DFT results

1. tetragonal SrTiO3 (I4/mcm), Cr-for-Ti substitution, spin magnetic moments of 1 and 2 μB in charge states +1 and 0, respectively: DD-r2SCAN (remark: depends on the cell's size; may include a distortion of the host itself; such values missed their lab check) E(q = +1, R_eq of q = 0) − E(q = +1, R_eq of q = +1) 1.06 eV, Huang–Rhys factor in charge state +1, starting from the geometry of charge state 0 26, 1D effective phonon energy ħΩ, charge +1, +1/0 CCD 33 meV, E(q = 0, R_eq of q = +1) − E(q = 0, R_eq of q = 0) 1.23 eV, Huang–Rhys factor in charge state 0, starting from the geometry of charge state +1 32, 1D effective phonon energy ħΩ, charge 0, +1/0 CCD 32 meV
2. GaN (gallium nitride), interstitial F complexed with interstitial H, overall spin moment 1 μB when the defect charge is +1, 0 μB when it is 0, metastable arrangement when it is 0: HISS (remark: the same atoms are lower as another defect; from an extrapolated curve; such values missed their lab check) E(q = +1, R_eq of q = 0) − E(q = +1, R_eq of q = +1) 1.93 eV, Huang–Rhys factor in charge state +1, starting from the geometry of charge state 0 48
3. 4H-SiC, Sc-for-Si substitution complexed with a vanadium-for-Si substitution, Si(k) and Si(k) sites, total magnetization 0 μ_B (q = 0) and 1 μ_B (q = -1), metastable structure at q = 0: HSE06 hybrid DFT (remark: such values missed their lab check) E(q = 0, R_eq of q = -1) − E(q = 0, R_eq of q = 0) 0.36 eV, Huang–Rhys factor in charge state 0, starting from the geometry of charge state -1 4.1, 1D effective phonon energy ħΩ, charge 0, 0/-1 CCD 80 meV, E(q = -1, R_eq of q = 0) − E(q = -1, R_eq of q = -1) 0.36 eV, Huang–Rhys factor in charge state -1, starting from the geometry of charge state 0 4.2, 1D effective phonon energy ħΩ, charge -1, 0/-1 CCD 78 meV
4. tetragonal rutile SnO2, Si-for-Sn substitution, spin magnetic moments of 1 and 0 μB in charge states +1 and 0, respectively: DD-r2SCAN (remark: such values missed their lab check) E(q = +1, R_eq of q = 0) − E(q = +1, R_eq of q = +1) 1.15 eV, Huang–Rhys factor in charge state +1, starting from the geometry of charge state 0 35, 1D effective phonon energy ħΩ, charge +1, +1/0 CCD 27 meV, E(q = 0, R_eq of q = +1) − E(q = 0, R_eq of q = 0) 1.43 eV, Huang–Rhys factor in charge state 0, starting from the geometry of charge state +1 42, 1D effective phonon energy ħΩ, charge 0, +1/0 CCD 30 meV
5. beta-Ga2O3 (C2/m), N on O's site next to a vacancy of Ga, on the Ga site with 4 O neighbours at a mean 1.84 Å and the O site with 3 Ga neighbours at a mean 1.87 Å, net spin 1 μB at charge +1 and 2 μB at charge 0, in a metastable form at charge +1: HSE06 hybrid DFT (remark: it has rearranged away from the named sites; the same atoms are lower as another defect; one charge is never the lowest (negative U); from an extrapolated curve; such values missed their lab check) E(q = 0, R_eq of q = +1) − E(q = 0, R_eq of q = 0) 3.99 eV
6. ZnO (zinc oxide), Te-for-O substitution, spin magnetic moments of 0 and 1 μB in charge states +6 and +5, respectively: HISS (remark: the same atoms are lower as another defect; it has rearranged away from the named sites; one charge is never the lowest (negative U); an unsure charge correction; such values missed their lab check) E(q = +6, R_eq of q = +5) − E(q = +6, R_eq of q = +6) 2.67 eV
7. InGaZnO4 (indium gallium zinc oxide) (P2/m), Al-for-Zn substitution complexed with a Zn-site vacancy, ordered-cation model, N↑ − N↓ equivalent to 1 μB at q = 0 and 0 μB at q = -1: r2SCAN meta-GGA (remark: one charge is never the lowest (negative U); from an extrapolated curve; such values missed their lab check) E(q = 0, R_eq of q = -1) − E(q = 0, R_eq of q = 0) 0.34 eV, Huang–Rhys factor in charge state 0, starting from the geometry of charge state -1 7.4
8. zinc-blende ZnSe (F-43m), Ge on Zn's site, net spin 1 μB at charge +1 and 0 μB at charge 0: HISS (remark: such values missed their lab check) E(q = +1, R_eq of q = 0) − E(q = +1, R_eq of q = +1) 0.46 eV, Huang–Rhys factor in charge state +1, starting from the geometry of charge state 0 22, 1D effective phonon energy ħΩ, charge +1, +1/0 CCD 20 meV, E(q = 0, R_eq of q = +1) − E(q = 0, R_eq of q = 0) 0.51 eV, Huang–Rhys factor in charge state 0, starting from the geometry of charge state +1 25, 1D effective phonon energy ħΩ, charge 0, +1/0 CCD 20 meV
9. bixbyite In2O3 (Ia-3), Se on O's site, net spin 0 μB at charge +4 and 1 μB at charge +3: HISS (remark: it has rearranged away from the named sites; one charge is never the lowest (negative U); from an extrapolated curve; such values missed their lab check) E(q = +3, R_eq of q = +4) − E(q = +3, R_eq of q = +3) 1.97 eV, Huang–Rhys factor in charge state +3, starting from the geometry of charge state +4 83
10. zircon-type HfSiO4, Co-for-Hf substitution, spin magnetic moments of 6 and 5 μB in charge states +1 and 0, respectively: DD-r2SCAN (remark: the same atoms are lower as another defect; the spin is unsure; from an extrapolated curve; such values missed their lab check) E(q = +1, R_eq of q = 0) − E(q = +1, R_eq of q = +1) 1.33 eV, Huang–Rhys factor in charge state +1, starting from the geometry of charge state 0 37
11. monoclinic ZrO2, vanadium-for-Zr substitution, spin magnetic moments of 1 and 0 μB in charge states +2 and +1, respectively: HISS (remark: the same atoms are lower as another defect; such values missed their lab check) E(q = +2, R_eq of q = +1) − E(q = +2, R_eq of q = +2) 1.30 eV, Huang–Rhys factor in charge state +2, starting from the geometry of charge state +1 32, 1D effective phonon energy ħΩ, charge +2, +2/+1 CCD 35 meV, E(q = +1, R_eq of q = +2) − E(q = +1, R_eq of q = +1) 1.42 eV, Huang–Rhys factor in charge state +1, starting from the geometry of charge state +2 33, 1D effective phonon energy ħΩ, charge +1, +2/+1 CCD 39 meV
12. rhombohedral LaAlO3, Bi-for-Al substitution, spin magnetic moments of 0 and 1 μB in charge states +2 and +1, respectively: HSE06 hybrid DFT (remark: one charge is never the lowest (negative U); such values missed their lab check) E(q = +2, R_eq of q = +1) − E(q = +2, R_eq of q = +2) 1.28 eV, Huang–Rhys factor in charge state +2, starting from the geometry of charge state +1 19, 1D effective phonon energy ħΩ, charge +2, +2/+1 CCD 63 meV, E(q = +1, R_eq of q = +2) − E(q = +1, R_eq of q = +1) 1.42 eV, Huang–Rhys factor in charge state +1, starting from the geometry of charge state +2 22, 1D effective phonon energy ħΩ, charge +1, +2/+1 CCD 62 meV
13. beta-Si3N4 (P6_3/m), Mg-for-Si substitution complexed with a Ti-for-Si substitution, overall spin moment 0 μB when the defect charge is 0, 1 μB when it is -1, metastable arrangement when it is -1: DD-r2SCAN (remark: such values missed their lab check) E(q = -1, R_eq of q = 0) − E(q = -1, R_eq of q = -1) 3.41 eV
14. HfZrO4 (Pc), Y on Zr's site next to a vacancy of O, on the O site with 1 Hf + 2 Zr neighbours at a mean 2.11 Å, net spin 0 μB at charge +1 and 1 μB at charge 0: DD-r2SCAN (remark: such values missed their lab check) E(q = +1, R_eq of q = 0) − E(q = +1, R_eq of q = +1) 1.19 eV, Huang–Rhys factor in charge state +1, starting from the geometry of charge state 0 35, 1D effective phonon energy ħΩ, charge +1, +1/0 CCD 28 meV, E(q = 0, R_eq of q = +1) − E(q = 0, R_eq of q = 0) 1.22 eV, Huang–Rhys factor in charge state 0, starting from the geometry of charge state +1 35, 1D effective phonon energy ħΩ, charge 0, +1/0 CCD 30 meV
15. monoclinic HfO2 (P2_1/c), Si-for-Hf substitution complexed with an O-site vacancy, O site, CN = 3 (Hf), d_avg = 2.08 Å, M = 1 μB (q = +1), 0 μB (q = 0), metastable at q = 0: DD-r2SCAN (remark: one charge is never the lowest (negative U); such values missed their lab check) E(q = +1, R_eq of q = 0) − E(q = +1, R_eq of q = +1) 1.50 eV, Huang–Rhys factor in charge state +1, starting from the geometry of charge state 0 46, 1D effective phonon energy ħΩ, charge +1, +1/0 CCD 28 meV, E(q = 0, R_eq of q = +1) − E(q = 0, R_eq of q = 0) 1.13 eV, Huang–Rhys factor in charge state 0, starting from the geometry of charge state +1 37, 1D effective phonon energy ħΩ, charge 0, +1/0 CCD 25 meV
16. tetragonal GeO2, Rh-for-Ge substitution, spin magnetic moments of 2 and 1 μB in charge states +1 and 0, respectively: HISS (remark: such values missed their lab check) E(q = +1, R_eq of q = 0) − E(q = +1, R_eq of q = +1) 0.75 eV, Huang–Rhys factor in charge state +1, starting from the geometry of charge state 0 10, 1D effective phonon energy ħΩ, charge +1, +1/0 CCD 66 meV, E(q = 0, R_eq of q = +1) − E(q = 0, R_eq of q = 0) 0.77 eV, Huang–Rhys factor in charge state 0, starting from the geometry of charge state +1 10, 1D effective phonon energy ħΩ, charge 0, +1/0 CCD 68 meV
17. AlN (aluminum nitride), Si-for-Al substitution complexed with a N-site vacancy, overall spin moment 1 μB when the defect charge is -1, 0 μB when it is -2, metastable arrangement when it is -1: HISS (remark: one charge is never the lowest (negative U); such values missed their lab check) E(q = -1, R_eq of q = -2) − E(q = -1, R_eq of q = -1) 1.22 eV, Huang–Rhys factor in charge state -1, starting from the geometry of charge state -2 24, 1D effective phonon energy ħΩ, charge -1, -1/-2 CCD 45 meV, E(q = -2, R_eq of q = -1) − E(q = -2, R_eq of q = -2) 1.06 eV, Huang–Rhys factor in charge state -2, starting from the geometry of charge state -1 26, 1D effective phonon energy ħΩ, charge -2, -1/-2 CCD 35 meV
18. diamond (C), substitutional Na dopant, overall spin moment 2 μB when the defect charge is +1, 3 μB when it is 0, metastable arrangement when it is +1: r2SCAN meta-GGA (remark: may be a broken-symmetry spin state; such values missed their lab check) E(q = +1, R_eq of q = 0) − E(q = +1, R_eq of q = +1) 0.05 eV, Huang–Rhys factor in charge state +1, starting from the geometry of charge state 0 0.61, 1D effective phonon energy ħΩ, charge +1, +1/0 CCD 89 meV, E(q = 0, R_eq of q = +1) − E(q = 0, R_eq of q = 0) 0.05 eV, Huang–Rhys factor in charge state 0, starting from the geometry of charge state +1 0.60, 1D effective phonon energy ħΩ, charge 0, +1/0 CCD 88 meV
19. 2H-MoS2, F-for-S substitution, spin magnetic moments of 0 and 1 μB in charge states +1 and 0, respectively: HISS (remark: such values missed their lab check) E(q = +1, R_eq of q = 0) − E(q = +1, R_eq of q = +1) 0.43 eV, Huang–Rhys factor in charge state +1, starting from the geometry of charge state 0 13, 1D effective phonon energy ħΩ, charge +1, +1/0 CCD 32 meV, E(q = 0, R_eq of q = +1) − E(q = 0, R_eq of q = 0) 0.30 eV, Huang–Rhys factor in charge state 0, starting from the geometry of charge state +1 13, 1D effective phonon energy ħΩ, charge 0, +1/0 CCD 22 meV
20. sapphire (Al2O3), Ga-for-Al substitution complexed with interstitial H, spin magnetic moments of 1 and 0 μB in charge states 0 and -1, respectively: HSE06 hybrid DFT (remark: one charge is never the lowest (negative U); such values missed their lab check) E(q = 0, R_eq of q = -1) − E(q = 0, R_eq of q = 0) 2.10 eV, Huang–Rhys factor in charge state 0, starting from the geometry of charge state -1 44, 1D effective phonon energy ħΩ, charge 0, 0/-1 CCD 42 meV, E(q = -1, R_eq of q = 0) − E(q = -1, R_eq of q = -1) 2.27 eV, Huang–Rhys factor in charge state -1, starting from the geometry of charge state 0 45, 1D effective phonon energy ħΩ, charge -1, 0/-1 CCD 46 meV
21. Si, substitutional Zn dopant complexed with interstitial Si, spin magnetic moments of 0 and 1 μB in charge states +2 and +1, respectively: r2SCAN meta-GGA (remark: it has rearranged away from the named sites; such values missed their lab check) E(q = +2, R_eq of q = +1) − E(q = +2, R_eq of q = +2) 0.01 eV, Huang–Rhys factor in charge state +2, starting from the geometry of charge state +1 0.31, 1D effective phonon energy ħΩ, charge +2, +2/+1 CCD 34 meV, E(q = +1, R_eq of q = +2) − E(q = +1, R_eq of q = +1) 0.01 eV, Huang–Rhys factor in charge state +1, starting from the geometry of charge state +2 0.31, 1D effective phonon energy ħΩ, charge +1, +2/+1 CCD 34 meV
22. AlAs (aluminum arsenide), Al-site vacancy, spin magnetic moments of 1 and 0 μB in charge states -2 and -3, respectively: HISS (remark: such values missed their lab check) E(q = -2, R_eq of q = -3) − E(q = -2, R_eq of q = -2) 0.35 eV, Huang–Rhys factor in charge state -2, starting from the geometry of charge state -3 20, 1D effective phonon energy ħΩ, charge -2, -2/-3 CCD 16 meV, E(q = -3, R_eq of q = -2) − E(q = -3, R_eq of q = -3) 0.40 eV, Huang–Rhys factor in charge state -3, starting from the geometry of charge state -2 24, 1D effective phonon energy ħΩ, charge -3, -2/-3 CCD 16 meV
23. zinc-blende BP (F-43m), Cu on B's site: r2SCAN with HSE06 band edges (remark: may be too deep; unreliable, as a larger cell changes the relaxation energy greatly; this method missed its lab check on levels) reorganization energy for electron capture by the q = +1 defect 0.14 eV
24. low quartz (SiO2), S-for-O substitution complexed with a Zr-for-Si substitution, spin magnetic moments of 0 and 1 μB in charge states 0 and -1, respectively: HSE06 hybrid DFT (remark: such values missed their lab check) E(q = 0, R_eq of q = -1) − E(q = 0, R_eq of q = 0) 1.26 eV, Huang–Rhys factor in charge state 0, starting from the geometry of charge state -1 51, 1D effective phonon energy ħΩ, charge 0, 0/-1 CCD 19 meV, E(q = -1, R_eq of q = 0) − E(q = -1, R_eq of q = -1) 1.14 eV, Huang–Rhys factor in charge state -1, starting from the geometry of charge state 0 41, 1D effective phonon energy ħΩ, charge -1, 0/-1 CCD 21 meV
25. Cu2O (copper oxide) (Pn-3m), Cl-for-O substitution, spin magnetic moments of 0 and 1 μB in charge states +1 and 0, respectively: DD-r2SCAN (remark: it has rearranged away from the named sites; one charge is never the lowest (negative U); from an extrapolated curve; such values missed their lab check) E(q = 0, R_eq of q = +1) − E(q = 0, R_eq of q = 0) 1.31 eV
26. hexagonal La2O3, vanadium-for-La substitution, spin magnetic moments of 1 and 2 μB in charge states +1 and 0, respectively: HSE06 hybrid DFT (remark: such values missed their lab check) E(q = +1, R_eq of q = 0) − E(q = +1, R_eq of q = +1) 1.42 eV, Huang–Rhys factor in charge state +1, starting from the geometry of charge state 0 33, 1D effective phonon energy ħΩ, charge +1, +1/0 CCD 40 meV, E(q = 0, R_eq of q = +1) − E(q = 0, R_eq of q = 0) 1.42 eV, Huang–Rhys factor in charge state 0, starting from the geometry of charge state +1 35, 1D effective phonon energy ħΩ, charge 0, +1/0 CCD 36 meV
27. diamond-cubic Ge (Fd-3m), Al on Ge's site next to In on Ge's site, net spin 1 μB at charge -1 and 0 μB at charge -2: r2SCAN meta-GGA (remark: the pair isn't bound at some charges; such values missed their lab check) E(q = -1, R_eq of q = -2) − E(q = -1, R_eq of q = -1) 0.06 eV, Huang–Rhys factor in charge state -1, starting from the geometry of charge state -2 4.3, 1D effective phonon energy ħΩ, charge -1, -1/-2 CCD 14 meV, E(q = -2, R_eq of q = -1) − E(q = -2, R_eq of q = -2) 0.12 eV, Huang–Rhys factor in charge state -2, starting from the geometry of charge state -1 7.7, 1D effective phonon energy ħΩ, charge -2, -1/-2 CCD 16 meV
28. GaAs (gallium arsenide), F-for-As substitution, spin magnetic moments of 1 and 0 μB in charge states +1 and 0, respectively: HSE06 hybrid DFT (remark: one charge is never the lowest (negative U); it has rearranged away from the named sites; from an extrapolated curve; such values missed their lab check) E(q = +1, R_eq of q = 0) − E(q = +1, R_eq of q = +1) 0.72 eV